{"formula": "interstitial O near the interface of a-SiO2 on a-InGaZnO4 (interface model 2)", "case": "in amorphous InGaZnO4, 1.1 Å from interface 2, coordinated by 2 In and 1 Zn in charge state +2 and by 2 In and 1 Zn in charge state -2", "xc": "TASK", "remark": "one site in one model; shallow levels aren't counted; the defect moves or rebonds away from this site", "stable charge with the Fermi level at the VBM of amorphous InGaZnO4 [e]": 1, "stable charge with the Fermi level at the CBM of amorphous InGaZnO4 [e]": -2}